HSE06 ΔSCF on r²SCAN geometries run on a-InGaZnO₄ at a low density of 5.53 g/cm³, Zn atom (with a share of the trapped electrons; neighbours O at 1.88 Å; H at 1.64 Å; nearest metal In at 2.58 Å; 1.64 Å from the defect) at an O vacancy holding one H (charge -1; as H on metal; the missing O was bonded to 1 Ga and 2 Zn; nearest metals Zn at 1.8 Å, Zn at 2.5 Å, Ga at 2.7 Å, Zn at 3.4 Å and Ga at 3.8 Å) (remark: not checked against measurements; a learned potential made the glass; metals trap two of the electrons, and in HSE06 such forms are almost never as stable as charge +1; without the cell's charged background, about 0.2 eV higher per unit of positive charge) finished: core-level Zn 2p binding-energy shift (relative to its element's mean in the defect-free film) = 0.58 eV
HSE06 run on Al₃YN₄ (Cm), W replacing Y, an ordered alloy finished: zero phonon line (electron capture at charge +3) = 2.11 eV, relaxation energy (electron capture at charge +3) = 0.71 eV, mean phonon energy (electron capture at charge +3) = 97 meV, lower bound on the Huang Rhys factor (electron capture at charge +3) = 7.3, classical barrier to nonradiative capture (electron capture at charge +3) = 0.69 eV, emission peak if radiative (electron capture at charge +3) = 1.40 eV
ωB97M-V//ωB97X-D3(BJ) run on gas-phase dissociative ionization e⁻ + BMe2(O2CH) → BMe(O2CH) + CH3⁺ + 2 e⁻ (remark: not checked against measurements) finished: thermochemical threshold energy at 0 K = 13.20 eV
HSE06 on r²SCAN geometries run on In-Ga-Zn oxide (amorphous, 3:1:2 metal atomic ratio), O atom (bonded to 1 Ga and 3 Zn; to 1 Ga and 2 Zn without the defect; 2.82 Å from the defect) at an O vacancy holding two H (charge 0; as two H on metals; the missing O was bonded to 2 In, 1 Ga and 1 Zn; nearest metals In at 2.1 Å, In at 2.1 Å, Ga at 2.3 Å, Zn at 2.8 Å and Ga at 3.3 Å) (remark: such values missed their lab check; a learned potential made the glass; includes a lasting rearrangement of the glass) finished: quadrupole coupling C_Q of ¹⁷O = 3.26 MHz
PBEsol run on ZrO₂:In,Nb (12.5 and 12.5 cat%, respectively) in the monoclinic P21/c phase, stress-free, one quasi-random Zr24In4Nb4O64 cell finished: mean static permittivity (at fixed strain) = 22.0, lowest principal static permittivity (at fixed strain) = 17.6, middle principal static permittivity (at fixed strain) = 23.4, highest principal static permittivity (at fixed strain) = 25.1
r²SCAN-D4//ωB97X-D3(BJ) run on cleavage of the SnH₂–I bond in gas-phase SnH₂I (remark: not checked against measurements) finished: bond dissociation energy at 0 K = 1.92 eV
transition-state theory on r²SCAN+rVV10 run on non-crystalline SiO₂ with 4.1 surface OH groups per square nanometer, reaction O-[C4H12NSi]* + Hf(NO3)4 → O-Hf(NO3)3* + [C4H12NSi]NO3 at a full inhibitor layer of bis(dimethylamino)dimethylsilane (bound by SiMe2(NMe2)2 + H* → SiC4H12N* + C2H7N; 2.1 per nm²), 1.45 nm² cell, gas at 10 Pa (remark: not checked against measurements; one patch of a glass that a learned potential made; the slab has a lower form; with estimated vibrations) finished: log10 of the net rate per site in s⁻¹, ignoring competing reactions (150 °C) = -23.7, log10 of the net rate per site in s⁻¹, ignoring competing reactions (250 °C) = -19.6, log10 of the net rate per site in s⁻¹, ignoring competing reactions (350 °C) = -16.8
r²SCAN+rVV10 run on bare Cu(111) slab, surface Cu atom (bonded to 9 Cu, and to C of the adsorbate; 0.2 Å above the adsorbate-free surface's top heavy atom; one of 2 alike) beside intact adsorbed MgCp2, coverage 1.14 per nm² (remark: partly dissociated, with a bond stretched by over 18%; at best metastable, as a reacted form is lower) finished: shortest bond length Cu-Cu = 2.52 Å, longest bond length Cu-Cu = 2.62 Å, bond length Cu-C (to the adsorbate) = 2.28 Å
r²SCAN-D4/SMD//B3LYP-D4 with no outer waters and a literature proton hydration energy run on acid dissociation [Fe(C₆H₄O₂)(H₂O)₄]⁺ ⇌ [Fe(C₆H₄O₂)(OH)(H₂O)₃] + H⁺ in water, ligand, in any protonation state: catecholate (remark: the same calculation in ωB97M-V/SMD missed its lab check; the method's mean absolute error on like measurements is 4.0 log units; a ligand is largely a radical, so the oxidation state is only formal) finished: pKa at 25 °C = 4.8
DD-PBE0 on HSE06 geometries run on elemental silicon-I, Nb interstitial, charge 0, spin 1/2, about C3v symmetry, nucleus: Si with 4 Si at 2.31 to 2.35 Å, 4.84 Å from the atom with the most spin (remark: sensitive to the k-mesh; the isotropic part lacks core polarization) finished: isotropic ²⁹Si hyperfine coupling a = -47.1 MHz, axial ²⁹Si hyperfine coupling b (A∥ = a + 2b) = -4.79 MHz
HSE06 on r²SCAN geometries run on In-Ga-Zn oxide (amorphous, 1:3:2 metal atomic ratio), O atom (bonded to 1 Ga and 2 Zn; 3.36 Å from the defect) at interstitial H (charge -1; as a hydroxyl; nearest metals Zn at 2.4 Å, Zn at 2.5 Å, Ga at 2.5 Å, Zn at 2.8 Å and In at 3.1 Å) (remark: such values missed their lab check; a learned potential made the glass; metals trap two of the electrons, and in HSE06 such forms are almost never as stable as charge +1; includes a lasting rearrangement of the glass) finished: quadrupole coupling C_Q of ¹⁷O = 3.49 MHz
PBEsol + defect scattering theory run on CaAl₄ (I4/mmm), Cl interstitial (remark: not checked against measurements; a host atom left its site as it relaxed; may depend on the cell's size) finished: residual resistivity in the dilute limit (averaged over directions) = 34.4 μΩ cm per at.%
r2SCAN run on In-Ga-Zn oxide (amorphous, 4:2:3 metal atomic ratio), H atom (of a hydroxyl; nearest O at 0.984 and 1.78 Å; its O has In at 2.24 Å (which has 5 O), In at 2.26 Å (6 O), In at 2.32 Å (6 O)) at interstitial H (charge -1; as a hydroxyl; nearest metals In at 2.3 Å, Zn at 2.5 Å, In at 2.6 Å, Zn at 2.8 Å and In at 2.9 Å) (remark: such values missed their lab check, which had only other elements; a learned potential made the glass; metals trap two of the electrons, and in HSE06 such forms are almost never as stable as charge +1; includes a lasting rearrangement of the glass) finished: quadrupole coupling C_Q of ²H = 0.239 MHz, field-gradient asymmetry η = 0.02
PBEsol (partly with r²SCAN force constants) + T-matrix and Boltzmann transport run on zinc-blende indium(III) arsenide, Al replacing In, neutral, 1e20 defects/cm³ (remark: the same calculation in r2SCAN missed its lab check; the host's gap nearly or wholly closes in this functional) finished: reduction of the lattice thermal conductivity at 300 K = 23 %, added thermal resistivity at 300 K = 14 m K/kW
PBEsol (partly with r²SCAN force constants) + T-matrix and Boltzmann transport run on beta-trisilicon tetranitride, P replacing N, 6h N site, charge +1, 1 unpaired electron, no free-carrier scattering, averaged over directions (remark: the same calculation in r2SCAN missed its lab check on dopants that give free carriers; the defect's scattering is probably a little low; leaves out scattering by the defect's spin or reorientation; this method makes the pure crystal's conductivity far too high; a defect's relative effect may be much too large; rough, as an atom is too loosely held to be harmonic) finished: threshold defect concentration (lowering the lattice thermal conductivity at 300 K by 10%) = 4.2e+18 cm⁻³, threshold defect concentration (lowering the lattice thermal conductivity at 300 K by 50%) = 5.4e+19 cm⁻³
one-shot HSE06 on r²SCAN+rVV10 orbitals and geometries run on T-phase (P42/nmc) ZrO₂ (001) film with 2 layers of metal ions and vacuum on both sides, indexed on a 3.6 × 3.6 × 5.2 Å cell, in-plane lattice relaxed, with areas as cut, bare (remark: this method missed its lab check; the k-mesh can miss a band edge) finished: ionisation energy (from the bulk band edge, mean of both faces) = 8.63 eV
TASK run on B on Si's site near the interface of amorphous SiO₂ on amorphous InGaZnO₄ (model 2), 3.0 Å into the amorphous SiO2 from interface 1 (remark: one site in one model; shallow levels aren't counted; includes a wider rearrangement of the stack) finished: stable charge with the Fermi level at the VBM of amorphous InGaZnO4 = 0.00 e, stable charge with the Fermi level at the CBM of amorphous InGaZnO4 = -1 e
r²SCAN+rVV10 run on Ru(0001) (clean surface), reaction Ru(cymene)(chd) → C16H21Ru* + H* (by C-H scission; Ru(cymene)(chd) = (1,3-cyclohexadiene)(p-cymene)ruthenium) at a full inhibitor layer of acetylacetone (enol) (bound by Hacac → C5H7O2* + ½ H2; 2.5 per nm²), 1.57 nm² cell (remark: not checked against measurements; the inhibitors move aside, over an unknown barrier) finished: transition-state energy (relative to the separated reactants) = 1.04 eV, activation barrier (from the adsorbed state) = 2.09 eV, shift of the transition-state energy by the inhibitor (inhibited less uninhibited surface, each at its best site) = 3.41 eV
r2SCAN run on monoclinic hafnium dioxide, C replacing O, on the O site with 4 Hf neighbours at a mean 2.20 Å, net spin 1 μB at charge -1 and 0 μB at charge -2 (remark: one charge is never the lowest (negative U)) finished: mass-weighted displacement ΔQ between the charge states (-1/-2) = 2.41 amu^½ Å, largest displacement of an atom between the charge states (-1/-2) = 0.10 Å
r²SCAN-D4/SMD//B3LYP-D4 run on the aqueous oxidation of the Si-C bond of Si(OH)3-CH2SiH3 (a cluster model of SiC or SiCO) by peracetic acid, 3 further explicit waters, etchant at 1 mol/L, multistep oxidation (remark: this method missed its lab check) finished: Gibbs energy barrier at 25 °C (largest rise from the reactants or any minimum reached first) = 89.6 kJ/mol, log10 of the Eyring rate per bond in s⁻¹ (25 °C, 1 mol/L of etchant) = -2.9
RPBE at r²SCAN's lattice run on 4H-carborundum, Mg replacing Si neighboring a native C interstitial, 4H polytype, charge -2, Cs symmetry, local vibrational mode: the highest of 3, mainly a stretch of C-C finished: harmonic wavenumber = 1574 cm-1
r²SCAN+rVV10//rev-vdW-DF2 run on flake-C13 adsorbed on Mo(110), flake-C13: three fused rings of six bare carbon atoms, around one that they share (remark: the same calculation in rev-vdW-DF2 missed its lab check) finished: formation energy (against CH4(g) and H2(g)) = 18.88 eV
r2SCAN run on Ru at the Mo(110)/α-quartz SiO₂(0001) coincidence interface with O-terminated SiO₂, one solute atom per 1.19 nm², matched at 17:6 surface cells, rotated by 4.7°, SiO2 strained by -0.9% and -4.3% (remark: this method missed its lab check; an idealized interface, with no sites tried inside the SiO2; the partner has distorted; the conductor would break within itself first; the fracture surfaces are metastable; the bare oxygen-rich face may have a lower form) finished: Rice-Wang change in the work of separation per solute atom (negative if embrittling) (solute on the Mo fracture surface) = -1.31 eV, change in the work of separation per area (solute on the Mo fracture surface) = -0.18 J/m²
PBEsol run on L12 scandium trialuminide (Pm-3m), P replacing Sc (remark: not checked against measurements) finished: change in formation energy at a hydrostatic volume change of -1.5% = 32 meV, change in formation energy at a hydrostatic volume change of +1.5% = -34 meV, change in formation energy at -2% biaxial strain in the (001) plane in the most favourable orientation = 2 meV, change in formation energy at +2% biaxial strain in the (001) plane in the most favourable orientation = -165 meV, change in formation energy at -1% strain under uniaxial stress along [100] in the most favourable orientation = -22 meV, change in formation energy at +1% strain under uniaxial stress along [100] in the most favourable orientation = -33 meV